Calculated properties

ordered Cs0.5Rb0.5Li2P [Pmm2]
functional: rVV10+SOC
energy of formation: -0.6 eV/atom

MgBeSbH [P3m1]
functional: GGA-PBEsol
density of states within about 0.2 eV of the Fermi level: 0.131 states/eV per atom
shear modulus (Hill average): 26.97 GPa
Young's modulus (Hill average): 70.26 GPa
elastic constant C11: 104.4 GPa
elastic constant C12: 59.62 GPa
elastic constant C13: 28.90 GPa

BaSr3AsSbBr2 [Pm]
functional: r²SCAN
volume: 37 Å³/atom

Ti2W [Cmcm]
functional: r²SCAN+SOC
volume: 16 Å³/atom

GaAl2As3 [C222]
functional: PET-OMAD-S (machine-learned potential)
energy of formation: -0.4 eV/atom

HfMo4 [R-3m]
functional: HSE
energy of formation: 0.0 eV/atom

Sr2OsRuFe2Si4 [C222]
functional: GGA-PBEsol
remark: not the ground state
energy of formation: -0.5 eV/atom

ordered SnSSe0.5Te0.5 [P3m1]
functional: GGA-PBEsol
density of states within about 0.2 eV of the Fermi level: 0.289 states/eV per atom

ordered In0.5Ga0.25Al0.25Sb [Pm]
functional: GGA-PBEsol
lowest optical phonon at the zone centre (negative if imaginary): 28.96 cm⁻¹

Rb2PoCl6 [Fm-3m]
functional: GGA-PBEsol
bulk modulus: 13 GPa

intermetallic AuAg2Zn [P4/mmm]
functional: rMS-RPBEl
volume: 16 Å³/atom

VPdNi2Ge2 (vanadium palladium nickel germanide) [P4mm]
functional: r²SCAN
remark: without LO-TO splitting
top optical phonon: 291 cm-1

ordered In0.4Al0.6As [R3m]
functional: GGA-PBEsol
hole mass (harmonic mean over directions): 0.135 m_e
shear modulus (Hill average): 33.44 GPa
Young's modulus (Hill average): 85.58 GPa
elastic constant C11: 115.5 GPa
elastic constant C12: 42.22 GPa

In2Si [I4/mcm], on the lattice of In2Al
functional: r²SCAN
lowest optical phonon at the zone centre (negative if imaginary): -31.15 cm⁻¹

BaAlGaTe4 (barium aluminum gallium telluride) [P-42m]
functional: r²SCAN
hole mass (harmonic mean over directions): 0.661 m_e
highest zone-centre vibration of the computed cell: 330.6 cm⁻¹
energy of mixing from BaAl2Te4 and BaGa2Te4 in the P4/nbm structure: 1.465 meV/atom

RhCo7 [Fm-3m], on the lattice of RhCu7
functional: LDA
net moment: 1.5 μB/atom